1. the reaction cyclo[CCCH2CH2CCHCHCH2]* → cyclo[CCCH2CHCCHCHCH2]* + H* on Rh(211): RPBE//rev-vdW-DF2 (remark: not checked against measurements) surface reaction energy ΔE, each adsorbate in its own cell -0.01 eV
2. bare Mo(110), reaction imidazole → C3H3N2* + H* (by C-H scission), 1.12 nm² cell: RPBE//r2SCAN+rVV10 (remark: not checked against measurements) ΔE_rxn (separated reactants → adsorbed products, surface annealed) -1.72 eV
3. reaction TaCp(CO)4* + H* → Ta(CO)4* + CpH* on Al-terminated Al3Ta(110): r2SCAN+rVV10//rev-vdW-DF2 (remark: this method puts whole depositions too far uphill) surface reaction energy ΔE, each adsorbate in its own cell -0.92 eV
4. dissociation of adsorbed cyclo[C(CC)CCC(CH2)CHCH] into cyclo[C(CC)CCC(CH)CHCH]* and H* on Ru(10-15): r2SCAN+rVV10//rev-vdW-DF2 (remark: not checked against measurements) surface reaction energy ΔE, each adsorbate in its own cell 0.22 eV
5. NH2* dissociation to NH* + H* over Si-terminated TiSi(210) (lattice constants b < c < a): optB88-vdW//rev-vdW-DF2 (remark: not checked against measurements) surface reaction energy ΔE, each adsorbate in its own cell -0.46 eV
6. otherwise H-saturated Si(001)-2×1 with in-plane strain ε∥ = +3.0%, reaction Cl* + H* → HCl(g) (recombinative desorption; both atoms leave one Si atom) with both atoms from the first of two neighbouring top atoms that aren't dimerised (SiH-Cl and SiH-H), in-plane supercell area 2.51 nm²: ωB97M-V//r2SCAN+rVV10 (remark: not checked against measurements) reaction energy with products at infinite separation 2.67 eV, pre-desorption reaction energy (to adsorbed products) 2.45 eV, energy needed to release the adsorbed product into the gas phase 0.22 eV
7. a-Ta2O5, reaction Ta-O + H2 → Ta-H + H-O of one molecule with one Ta-O bond, lowest-lying among such bonds considered: PBE0-D3(BJ) on r2SCAN+rVV10 geometries (remark: the same calculation in r2SCAN+rVV10 missed its lab check on reaction energies; a learned potential made the glass; the search is unsure in glasses with a metal; reducing the cations instead may be far more favourable; the attacked bond doesn't fully break) reaction energy ΔE referenced to the isolated molecule and the bare glass, negative if favorable 0.10 eV
8. Si0.5Ge0.5(100)-(2×1), with one F on each dimer atom, etch step (*Ge)2(*SiF)GeF + F(g) → (*Ge)2GeF2 + *SiF• (F• breaking the Ge-Si dimer bond, from the Ge side), 1.22 nm² cell: HSE06-D3(BJ)//r2SCAN+rVV10 with a ωB97M-V cluster correction (remark: not checked against measurements; one random arrangement of the alloy) ΔE_rxn (separated reactants → product) -3.10 eV
9. GaN (10-10) surface, otherwise clean, reaction C2H5* + H* → C2H6(g) (recombinative desorption) at two bonded surface atoms (Ga-C2H5 and N-H), in-plane supercell area 1.32 nm²: HSE06-D3(BJ)//r2SCAN+rVV10 (remark: not checked against measurements) reaction energy with products at infinite separation 1.84 eV, pre-desorption reaction energy (to adsorbed products) 1.40 eV, energy needed to release the adsorbed product into the gas phase 0.44 eV
10. amorphous Al2O3 surface with an OH density of 7.2 nm⁻², reaction WF6 → WF5* + F* at a full inhibitor layer of acetic acid (bound by AcOH + OH* → C2H3O2* + H2O; 5.4 per nm²), less one molecule per cell,, in-plane cell area 1.11 nm²: optB88-vdW//r2SCAN+rVV10 (remark: not checked against measurements; a product has no bond to the surface, and might desorb; a surface atom is drawn up, over an unknown barrier; one patch of a glass that a learned potential made; the reference layer relaxed to a lower form; the slab has a lower form) energy of the adsorbed products relative to the separated reactants -0.12 eV
11. reaction Ti(N(CH3)2)2(Cp)* → Ti(N(CH3)2)(Cp)* + N(CH3)2* on Al-terminated γ-TiAl(110): r2SCAN+rVV10//rev-vdW-DF2 (remark: this method puts whole depositions too far uphill; the energy of spin polarization is rev-vdW-DF2's; the slab's lower magnetic state isn't used) surface reaction energy ΔE, each adsorbate in its own cell -0.26 eV
12. NHNH* dissociation to 2 NH* on Ir(211): optB88-vdW//rev-vdW-DF2 (remark: not checked against measurements) surface reaction energy ΔE, each adsorbate in its own cell -1.07 eV
13. *RuH2(PF3) → *RuH(PF3) + *H on RuAl(100) (Al-terminated): rev-vdW-DF2 (remark: this method puts whole depositions too far uphill) surface reaction energy ΔE, each adsorbate in its own cell 0.76 eV
14. reaction MoO2Br2* + Si* → MoO2Br* + SiBr* on Si-terminated hexagonal MoSi2(10-11): r2SCAN+rVV10//rev-vdW-DF2 (remark: this method puts whole depositions too far uphill) surface reaction energy ΔE, each adsorbate in its own cell -0.16 eV
15. amorphous SiO2 surface with an OH density of 4.1 nm⁻², reaction Mo(CO)6 → Mo(CO)5* + CO at a full inhibitor layer of butyltrihydroxysilane (bound by Si(nBu)(OH)3 + H* → SiC4H11O2* + H2O; 2.8 per nm²), less one molecule per cell,, in-plane cell area 1.45 nm²: ωB97M-V//r2SCAN+rVV10 (remark: not checked against measurements; one patch of a glass that a learned potential made; the slab has a lower form) energy of the adsorbed products relative to the separated reactants 0.16 eV
16. CHOH(ads) → HCO(ads) + H(ads) on NiSi(010) (Ni/Si termination, b < a < c): RPBE//rev-vdW-DF2 (remark: not checked against measurements) surface reaction energy ΔE, each adsorbate in its own cell -0.68 eV
17. TiHNCl* dissociation into TiHCl* and N* on the N/Ti-terminated TiN(100) surface: optB88-vdW//rev-vdW-DF2 (remark: this method puts whole depositions too far uphill) surface reaction energy ΔE, each adsorbate in its own cell 2.91 eV
18. bare Co(0001), reaction Mo(C6H6)2 → C12H11Mo* + H* (by C-H scission), 0.84 nm² cell: r2SCAN+rVV10 (remark: not checked against measurements; a structure isn't fully relaxed) ΔE_rxn (separated reactants → adsorbed products, surface annealed) -2.02 eV
19. the reaction CH2NH* → CHNH* + H* on Al/Sc-terminated Al3Sc(111): r2SCAN+rVV10//rev-vdW-DF2 (remark: not checked against measurements) surface reaction energy ΔE, each adsorbate in its own cell 0.15 eV
20. loss of one H atom from adsorbed HN(CH3)2 to the Al/Co-terminated CoAl(110) surface, leaving N(CH3)2* and H*: RPBE//rev-vdW-DF2 (remark: not checked against measurements) surface reaction energy ΔE, each adsorbate in its own cell -0.05 eV
21. SiCl2OC(CH3)(CHC(CH3)(O))* → acac* + SiCl2* on the Ru/Si-terminated (110) surface of CsCl-type RuSi, acac: acetylacetonate: rev-vdW-DF2 (remark: not checked against measurements) surface reaction energy ΔE, each adsorbate in its own cell 0.64 eV
22. organosilicate glass (SiCOH) with one methyl group to three Si (modelled as Si30C10O55H30), reaction Si-O + H2O → Si-OH + H-O of one molecule with one Si-O bond, at one 1.6 Å bond picked as typical, with the attacked Si bonded to 4 O, and the leaving O to 2 Si at an angle of 145° to the bond: r2SCAN+rVV10 (remark: this method missed its lab check on reaction energies; the glass is a bond-switching model) reaction energy ΔE referenced to the isolated molecule and the bare glass, negative if favorable 0.25 eV
23. transfer of one C2H5 group from adsorbed Al(Me-amd)(C2H5)2 to the Al/Ni-terminated NiAl(110) surface to leave adsorbed Al(Me-amd)(C2H5), Me-amd: N,N'-dimethylacetamidinate: RPBE//rev-vdW-DF2 (remark: this method puts whole depositions too far uphill) surface reaction energy ΔE, each adsorbate in its own cell -0.26 eV
24. the reaction cyclo[CH2CH2CH2CH2CH2]* → cyclo[CH2CH2CH2CH2CH]* + H* on Si-terminated MnP-type RhSi(011) (axes b < a < c): RPBE//rev-vdW-DF2 (remark: not checked against measurements) surface reaction energy ΔE, each adsorbate in its own cell -0.12 eV
25. bare W(110), reaction W-[C2H6Si]* + HfCl4 → W-HfCl3* + [C2H6Si]Cl* at a full inhibitor layer of dichlorodimethylsilane (bound by SiMe2Cl2 → SiC2H6* + 2 Cl*; 2.0 per nm²), 1.48 nm² cell: rev-vdW-DF2//r2SCAN+rVV10 (remark: not checked against measurements) energy of the adsorbed products relative to the separated reactants 0.89 eV
26. amorphous HfO2 surface with an OH density of 6.7 nm⁻², reaction PH3 → PH2* + H* (with the H going to the surface's O), in-plane cell area 1.19 nm²: rev-vdW-DF2//r2SCAN+rVV10 (remark: not checked against measurements; one patch of a glass that a learned potential made; other bonds change too) ΔE_rxn (separated reactants → adsorbed products, surface annealed) 0.13 eV
27. reaction C2H2* → 2 CH* on Si-terminated C54-TiSi2(111): RPBE//rev-vdW-DF2 (remark: not checked against measurements) surface reaction energy ΔE, each adsorbate in its own cell 0.39 eV
28. surface reaction cyclo[C(CHCH2)CHCHCHCH]* → cyclo[C(CCH2)CHCHCHCH]* + H* on a δ-Ni2Si(100) surface terminated by Ni (axes chosen so that b < a < c): optB88-vdW//rev-vdW-DF2 (remark: not checked against measurements) surface reaction energy ΔE, each adsorbate in its own cell 1.02 eV
29. hydroxylated m-ZrO2(-111) with 4.5 bridging OH/nm², reaction [C6H5N]H* + MoO2Cl2 → [C6H5N]MoO2Cl* + HCl at a full inhibitor layer of aniline (bound by aniline + OH* → C6H6N* + H2O; 2.3 per nm²), less one molecule per cell,, in-plane cell area 1.33 nm²: r2SCAN+rVV10 (remark: not checked against measurements) energy of the separated products relative to the separated reactants -1.74 eV
30. hydrogenated amorphous silicon carbide (SiC:H) with 42% H (modelled as Si40C44H60), reaction Si-H + HF → Si-F + H2 of one molecule with one Si-H bond, at one 1.51 Å bond picked as typical, with the attacked Si bonded to 1 H and 3 C, and the leaving H to 1 Si: r2SCAN on r2SCAN+rVV10 geometries (remark: the same calculation in r2SCAN+rVV10 missed its lab check on reaction energies; the glass is a bond-switching model) net reaction energy (zero at infinitely separated molecule and glass, byproduct evolved as free gas, exothermic negative) -1.36 eV
31. loss of one F atom from adsorbed SiH2F to the Co/Si-terminated CoSi(100) surface, leaving SiH2* and F*: rev-vdW-DF2 (remark: not checked against measurements) surface reaction energy ΔE, each adsorbate in its own cell 0.34 eV
32. (110)-oriented MgF2 surface, ligand transfer F* + Hhfac → hfac* + HF, which hands hfac to a top Mg atom (originally bonded to 5 F), 1.58 nm² slab cell: ωB97M-V//r2SCAN+rVV10 (remark: not checked against measurements; the product has a lower form) net reaction energy including product desorption, relative to the separated reactants 0.13 eV